First-principles data

Task: estimate the r2SCAN result for Y on Hf's site next to interstitial F in monoclinic HfO2 (P21/c) (in its lowest form at each charge) (remark: not checked against measurements).
Answer: lowest principal value of the elastic dipole (positive if it expands the crystal) (charge -2, Fermi level at the valence band top) 10.0 eV, middle principal value of the elastic dipole (positive if it expands the crystal) (charge -2, Fermi level at the valence band top) 13.4 eV and highest principal value of the elastic dipole (positive if it expands the crystal) (charge -2, Fermi level at the valence band top) 18.8 eV

Q: What does DD-r²SCAN give for an In atom occupying a Ga lattice site paired with an interstitial H atom in wurtzite gallium mononitride (P6_3mc, #186) (lowest formation energy configuration for each q) (remark: not checked against measurements)?
A: The lowest principal value of the elastic dipole (positive if it expands the crystal) (charge -1, Fermi level at the valence band top) is 12.0 eV, the middle principal value of the elastic dipole (positive if it expands the crystal) (charge -1, Fermi level at the valence band top) is 12.9 eV and the highest principal value of the elastic dipole (positive if it expands the crystal) (charge -1, Fermi level at the valence band top) is 18.3 eV.

Q: What does PBEsol give for an interstitial Au atom in zircon-type ZrSiO4 (in the lowest-energy configuration along its migration path) (remark: a rival form or path lies close; not checked against measurements)?
A: The lowest principal value of the elastic dipole (positive if it expands the crystal) (charge -1, Fermi level at the valence band top) is 13.6 eV, the middle principal value of the elastic dipole (positive if it expands the crystal) (charge -1, Fermi level at the valence band top) is 19.9 eV and the highest principal value of the elastic dipole (positive if it expands the crystal) (charge -1, Fermi level at the valence band top) is 23.1 eV.

Q: What does PBEsol give for an interstitial S atom in zincite (zinc monoxide) (in the lowest-energy configuration along its migration path) (remark: a rival form or path lies close; not checked against measurements)?
A: The lowest principal value of the elastic dipole (positive if it expands the crystal) (charge +2, Fermi level at the valence band top) is 22.0 eV, the middle principal value of the elastic dipole (positive if it expands the crystal) (charge +2, Fermi level at the valence band top) is 25.2 eV and the highest principal value of the elastic dipole (positive if it expands the crystal) (charge +2, Fermi level at the valence band top) is 29.5 eV.

Q: What does r2SCAN give for a Ge atom occupying a Zr lattice site paired with a Ti atom occupying a Zr lattice site in baddeleyite (zirconium(IV) oxide) (lowest formation energy configuration for each q) (remark: the pair may not be bound; the supercell may bias an open shell's anisotropy; not checked against measurements)?
A: The lowest principal value of the elastic dipole (positive if it expands the crystal) (charge -3, Fermi level at the valence band top) is 3.0 eV, the middle principal value of the elastic dipole (positive if it expands the crystal) (charge -3, Fermi level at the valence band top) is 8.0 eV and the highest principal value of the elastic dipole (positive if it expands the crystal) (charge -3, Fermi level at the valence band top) is 19.7 eV.

Q: What does HSE06 give for a Zr atom occupying a Si lattice site paired with a Zr atom occupying a Si lattice site in low quartz (silicon(IV) oxide) (lowest formation energy configuration for each q) (remark: the supercell may bias an open shell's anisotropy; depends on the cell's size; not checked against measurements)?
A: The lowest principal value of the elastic dipole (positive if it expands the crystal) (charge +1, Fermi level at the valence band top) is -3.4 eV, the middle principal value of the elastic dipole (positive if it expands the crystal) (charge +1, Fermi level at the valence band top) is 1.8 eV and the highest principal value of the elastic dipole (positive if it expands the crystal) (charge +1, Fermi level at the valence band top) is 12.9 eV.

Task: estimate the PBEsol result for an interstitial Cl atom in cubic yttrium sesquioxide (Ia-3, #206) (in the lowest-energy configuration along its migration path) (remark: a rival form or path lies close; not checked against measurements).
Answer: lowest principal value of the elastic dipole (positive if it expands the crystal) (charge +1, Fermi level at the valence band top) 13.7 eV, middle principal value of the elastic dipole (positive if it expands the crystal) (charge +1, Fermi level at the valence band top) 17.5 eV and highest principal value of the elastic dipole (positive if it expands the crystal) (charge +1, Fermi level at the valence band top) 20.9 eV

Q: What does DD-r²SCAN give for a P antisite on the In site paired with a Se atom occupying a P lattice site in zinc-blende indium monophosphide (F-43m, #216) (lowest formation energy configuration for each q) (remark: the pair may not be bound)?
A: The lowest principal value of the elastic dipole (positive if it expands the crystal) (charge +2, Fermi level at the valence band top) is -3.7 eV, the middle principal value of the elastic dipole (positive if it expands the crystal) (charge +2, Fermi level at the valence band top) is -3.7 eV and the highest principal value of the elastic dipole (positive if it expands the crystal) (charge +2, Fermi level at the valence band top) is 7.7 eV.